According to r²SCAN, Y2Fe9Al8 [R-3m] has a heat of formation of -0.32 eV atom⁻¹. At the r²SCAN level, Pd3Hg [I4/mmm] shows a heat of formation of -0.16 eV atom⁻¹. At the r²SCAN level, Tm3Bi13O24 [P1] shows a heat of formation of -1.78 eV atom⁻¹. At the r²SCAN level, SnV6O12 [R-3] shows a heat of formation of -2.48 eV atom⁻¹. At the r²SCAN level, Ag7Ga6Te13 [C2] shows a heat of formation of -0.30 eV atom⁻¹. In the lab, Sc2O2S (P63/mmc) shows a formation enthalpy of -1828 kJ/mol (hexagonal, 298 K). At the HSE06 level, Sc2O2S [P63/mmc] shows a heat of formation of -3.23 eV atom⁻¹. At the r²SCAN level, Nb4Fe6AlSi [P-3m1] shows a heat of formation of -0.27 eV atom⁻¹. According to HSE06, In3GaO6 [Pna21] has a heat of formation of -1.68 eV atom⁻¹. According to r²SCAN, KAcSiO4 [Pnma] has a heat of formation of -3.21 eV atom⁻¹. At the r2SCAN+U level, Y18MnMo5O36 [P-1] shows a heat of formation of -3.47 eV atom⁻¹. According to r2SCAN+rVV10, Ir2Te3Se3 [Pmn21] (no spin) has a heat of formation of -0.32 eV atom⁻¹. According to r²SCAN, ZrCuSi2 [P4/nmm] has a heat of formation of -0.54 eV atom⁻¹.